Sr2H2ClBr [P4mm]
functional: DFT-PBEsol
theoretical maximum gap around the Fermi energy: 3.680 eV
theoretical energy gap between occupied and unoccupied states: 3.680 eV

ordered InTe0.5Se0.25S0.25 [Pm]
functional: DFT (LDA)
remark: doubtful: the gap is so narrow that the bands may be inverted
electron effective mass m*: 0.06 m_0

ordered Hf0.5Zr0.5N [P4/mmm], (110) facet, 6.8 Å film
functional: DFT-PBE
remark: doubtful: it includes the strain energy of another functional's geometry
surface energy per unit area: 1.31 J/m²

Al8Y3La [P-4m2], neutral antisite La on the Y sublattice (next to 12 Al, 2 La and 2 Y), 24-atom cell
functional: DFT-PBE
density of states within about 0.4 eV of the Fermi energy: 0.524 states/eV per atom

ordered Cd0.5Hg0.5Se0.5Te0.5 [P3m1], neutral Se vacancy, 36-atom cell
functional: DFT (r2SCAN)
theoretical maximum gap around the Fermi energy: 0.597 eV
theoretical energy gap between occupied and unoccupied states: 0.597 eV

NiCoB2 [Amm2], (010) facet, 4.3 Å film
functional: DFT (r2SCAN)
vacuum work function: 4.83 eV

In2Ga4Se3S3 [Cm]
functional: r2SCAN+D3(BJ)
volume per atom: 24.6 Å³ per atom

Ga4Ru3 [P-1], under -0.5% of biaxial strain in the (100) plane
functional: DFT-PBEsol
lattice parameter along the a axis: 4.047 Å
b-axis lattice constant: 5.072 Å
c-axis lattice parameter: 6.190 Å